{"compound": "marcasite-type iron diselenide", "space_group": "Pnnm, No. 58", "system": "-1% (010) biaxial strain", "method": "GGA-PBEsol", "theoretical smallest direct gap [eV]": 0.799}
{"compound": "ordered Ga0.5Al0.5N", "space_group": "P3m1, No. 156", "system": "+1.6% biaxial (0001) strain at constant perpendicular cell length", "method": "GLLB-SC", "hole mass (harmonic mean over directions) [m_e]": 0.799}
{"compound": "Co", "space_group": "Fm-3m", "method": "PBE+rVV10L", "magnetic moment [μB per atom]": 1.62, "expt.": "saturation moment per atom 1.7 μB (close-packed cubic)"}
{"compound": "FeCoPdNi", "space_group": "Pmmm", "method": "GGA-PBEsol", "lattice constant a [Å]": 3.567, "lattice constant b [Å]": 3.587, "lattice constant c [Å]": 3.691, "density [g/cm³]": 9.842, "mean distance to the nearest neighbour [Å]": 2.529, "shortest distance from Pd to its first shell of neighbours [Å]": 2.529}
{"compound": "CaCu2Bi2", "space_group": "P-3m1", "method": "DFT-LDA", "density of states within about 0.2 eV of the Fermi level [states/eV per atom]": 0.367}
{"compound": "MoSnS3Se", "space_group": "P3m1, No. 156", "method": "PBE+D3(BJ)", "density [g/cm³]": 5.281, "mean distance to the nearest neighbour [Å]": 2.510, "lattice constant a [Å]": 3.477, "lattice constant c [Å]": 11.71, "mean distance from the Mo site to its 6 nearest neighbours [Å]": 2.514}
{"compound": "molybdenum disulphide", "system": "two-dimensional structure, biaxially strained in plane by +0.8%", "method": "GGA-PBEsol", "mean distance to the nearest neighbour [Å]": 2.397, "height between the outermost atoms [Å]": 3.102, "shortest distance from Mo to its first shell of neighbours [Å]": 2.397, "longest distance from Mo to its first shell of neighbours [Å]": 2.397}
{"compound": "KScHf2O6", "space_group": "Amm2, No. 38", "method": "GGA-PBEsol", "remark": "doubtful: it includes the strain energy of another functional's geometry", "formation energy [eV per atom]": -3.25}